First-principles data

[MS0] CaPtAl2 [R3m]: average DOS within approximately ±0.2 eV of the Fermi level = 0.395 states/eV per atom, average Fermi velocity = 7.219 10⁵ m/s
[PBEsol] La2Y2Ge2O [I4/mmm, #139], (100) surface, film thickness 9.1 Å: average DOS within approximately ±0.2 eV of the Fermi level = 1.002 states/eV per atom
[HISS] HfPd4In3 [I4/mmm, #139], (100) surface, film thickness 11.6 Å: average DOS within approximately ±0.2 eV of the Fermi level = 0.342 states/eV per atom
[HSE06] LaHfRh2 [P4/mmm, #123]: average DOS within approximately ±0.2 eV of the Fermi level = 0.716 states/eV per atom, average Fermi velocity = 3.915 10⁵ m/s